DFT results

Formula, Space group, System, Method, Remark, Result
ordered Ge0.5Sn1.5SiC, P1, -, DFT (r2SCAN), -, mean bond length at the C site for 4-fold coordination 2.163 angstrom
NbTiV4, F-43m, "Ta_{Nb}, 1 out of 4", v2-sregTM, -, D(E) averaged from about 0.4 eV below to about 0.4 eV above EF 1.709 states/eV per atom
ordered In0.5Ga0.5MnO3, R3, "Si_{Ga}, 1 out of 4", hybrid DFT (HSE06), -, calculated widest gap in the density of states around EF 0.224 eV; calculated HOMO-LUMO energy gap ΔEHL 0.000 eV; net magnetic moment of the simulation cell (spin only) 33 μ_B; largest local magnetic moment (spin contribution) 4.544 μ_B
BeHg3Te4, I-42m, "(100) surface, 6.3 Å film", hybrid DFT (HSE06), -, electron affinity 4.1 eV
As2CaLaPd5, P4/mmm, "neutral Pd_{i}, 36 atoms per supercell, pure elements as reference", hybrid DFT (HSE06), doubtful: it includes the strain energy of another functional's geometry, defect formation enthalpy ΔHf 1.6 eV
ordered YSc1.5In0.5N3, Pmmm, "Cd_{In}, 1 out of 4", hybrid DFT (HSE06), doubtful: it includes the strain energy of another functional's geometry, substitutional energy 1.7 eV
Li2MnBr5, Cm, "Cd substituting for Mn, 1 in 4", hybrid DFT (HSE06), -, substitutional energy 2.0 eV
Ir4SrY, F-43m, "Na_{Sr}, 1 out of 4", hybrid DFT (HSE06), -, substitutional energy 0.6 eV
ordered YTe0.5S0.5, P6_3/mmc, -, rVV10, -, D(E) averaged from about 0.4 eV below to about 0.4 eV above EF 0.344 states/eV per atom
Rh8Pd, I4/mmm, -, r2SCAN+rVV10, doubtful: it includes the strain energy of another functional's geometry, formation energy per atom 0.0 eV atom⁻¹
Cs2F5Mn, P4/mmm, "Mg_{Mn}, 1 out of 4", DFT (r2SCAN), not the ground state, substitutional energy -1.6 eV
AgLaMgY(110) surface, P4mm, thickness t = 7.9 Å, DFT (PBEsol), -, surface energy σ 1.0 J/m²
BaGaAl, P4/nmm, "(100) surface, 11.1 Å film", DFT (r2SCAN), -, surface energy σ 0.7 J/m²
WCo2Ni, P4/mmm, "Pd substituting for Ni, 1 in 8", DFT (r2SCAN), "doubtful: the average over energy may be far from the value at the Fermi level itself, and can even change the other way", D(E) averaged from about 0.4 eV below to about 0.4 eV above EF 0.818 states/eV per atom
AlMnSi, Pnma, -, SCAN+rVV10, doubtful: it includes the strain energy of another functional's geometry, formation energy per atom -0.3 eV atom⁻¹
Ca2LaNbO6, Pc, -, hybrid DFT (HSE06), -, calculated widest gap in the density of states around EF 5.177 eV; calculated HOMO-LUMO energy gap ΔEHL 5.177 eV